DFT results

At the harmonic transition-state theory on optB88-vdW//rev-vdW-DF2 level, the reaction Ni(dmap)2* → Ni(CH3N(CH2)CH2CH(CH3)O)(dmap)* + H* on Ni-terminated δ-Ni2Si(100) (axes b < a < c) (dmap: 1-dimethylamino-2-propoxide) (remark: the same calculation in rev-vdW-DF2 missed its lab check on barriers) shows a log10(k$_{f}$/s⁻¹) at 200 °C of 1.6, a log10(k$_{f}$/s⁻¹) at 300 °C of 3.5, a log10(k$_{f}$/s⁻¹) at 400 °C of 4.9, a log10 of the reverse rate constant in s⁻¹ at 300 °C, per site at unit coverages of 0.3 and a base-10 logarithm of the reactive sticking coefficient at 300 °C of 0.0.